Simulation summary

Formula	Space group	Functional	Result
HfFe4P2	No. 136	r2SCAN	nearest-neighbour Fe–P distance 2.28 Å; nearest-neighbour Hf–P distance 2.76 Å
CsCu3Zn2Ti2O10Cl	P-3m1	r2SCAN	nearest-neighbour Ti–O distance 1.73 Å; nearest-neighbour Cu–O distance 1.84 Å; nearest-neighbour Zn–O distance 1.89 Å; nearest-neighbour Cu–Cl distance 3.18 Å; nearest-neighbour Cs–O distance 3.67 Å
CsMgSbTe3	No. 36	r2SCAN+rVV10	nearest-neighbour Mg–Te distance 2.77 Å; nearest-neighbour Sb–Te distance 2.91 Å; nearest-neighbour Cs–Te distance 3.83 Å
La5PdGe2	No. 55	r2SCAN	nearest-neighbour La–Pd distance 2.90 Å; nearest-neighbour La–Ge distance 3.21 Å
Eu3TaO6	No. 148	r2SCAN	nearest-neighbour Ta–O distance 2.00 Å; nearest-neighbour Eu–O distance 2.37 Å
La2CrNi3As4	P-4m2	r2SCAN	nearest-neighbour Ni–As distance 2.39 Å; nearest-neighbour Cr–As distance 2.53 Å; nearest-neighbour La–As distance 3.17 Å
CmCH	No. 12	r2SCAN	C–C nearest-neighbor distance 1.32 Å; nearest-neighbour distance d(Cm–H) 2.30 Å
ordered Ba1.5Ca0.5Pd	No. 12	r2SCAN+rVV10	nearest-neighbour Ca–Pd distance 2.93 Å; nearest-neighbour Ba–Pd distance 3.04 Å
Sb3SeBr7	No. 156	r2SCAN+rVV10	nearest-neighbour Sb–Se distance 2.75 Å; nearest-neighbour Sb–Br distance 2.82 Å
C15H14Br2O4	No. 2	r2SCAN+rVV10	nearest-neighbour C–H distance 1.08 Å; nearest-neighbour C–O distance 1.21 Å; C–C nearest-neighbor distance 1.35 Å; nearest-neighbour C–Br distance 1.88 Å
Ba3Bi4	No. 43	r2SCAN+rVV10	Bi–Bi nearest-neighbor distance 3.03 Å; nearest-neighbour Ba–Bi distance 3.61 Å
Ba3Pd4Si4	No. 71	r2SCAN	Si–Si nearest-neighbor distance 2.34 Å; nearest-neighbour Pd–Si distance 2.47 Å; nearest-neighbour Ba–Pd distance 3.34 Å; nearest-neighbour Ba–Si distance 3.36 Å
La2MnSnO6	No. 148	r2SCAN+U	nearest-neighbour Sn–O distance 2.06 Å; nearest-neighbour Mn–O distance 2.16 Å; nearest-neighbour La–O distance 2.36 Å
Ti2C	No. 60	r2SCAN	nearest-neighbour Ti–C distance 2.12 Å
MgPuI6	P-31m	r2SCAN+rVV10	nearest-neighbour Mg–I distance 2.92 Å; nearest-neighbour Pu–I distance 3.00 Å
CeBeGeH	No. 129	r2SCAN	nearest-neighbour Be–Ge distance 2.39 Å; nearest-neighbour Ce–H distance 2.39 Å
Ba4AlNbO8	No. 14	r2SCAN	nearest-neighbour Al–O distance 1.76 Å; nearest-neighbour Nb–O distance 1.90 Å; nearest-neighbour Ba–O distance 2.51 Å
Cs2Cd2SnTe4	C2/m	r2SCAN+rVV10	nearest-neighbour Cd–Te distance 2.76 Å; nearest-neighbour Sn–Te distance 3.22 Å; nearest-neighbour Cs–Te distance 3.86 Å
V5Ru2Ir	No. 139	r2SCAN	nearest-neighbour V–Ir distance 2.59 Å; nearest-neighbour V–Ru distance 2.59 Å; V–V nearest-neighbor distance 2.59 Å
AgCuSe4	No. 13	r2SCAN	nearest-neighbour Cu–Se distance 2.37 Å; nearest-neighbour Ag–Se distance 2.62 Å
FrK3S2	No. 26	r2SCAN+rVV10	nearest-neighbour K–S distance 3.05 Å; nearest-neighbour Fr–S distance 3.46 Å
Ca2RhCuN	No. 123	r2SCAN	nearest-neighbour Rh–N distance 1.89 Å; nearest-neighbour Ca–N distance 2.48 Å; nearest-neighbour Ca–Cu distance 3.11 Å
MgAuAl3	I4mm	r2SCAN	nearest-neighbour Au–Al distance 2.49 Å; nearest-neighbour Mg–Au distance 2.92 Å
Zr6NiSn2H10	No. 190	r2SCAN	nearest-neighbour Ni–H distance 1.67 Å; H–H nearest-neighbor distance 2.09 Å; nearest-neighbour Zr–H distance 2.09 Å; nearest-neighbour Sn–H distance 2.94 Å